DFT results

We ran r²SCAN on rhombohedral N2SrTa2 (R-3m) and found that its B0 is 204 GPa.
We ran r²SCAN on cubic strontium aluminate (Fd-3m) and found that its B0 is 165 GPa.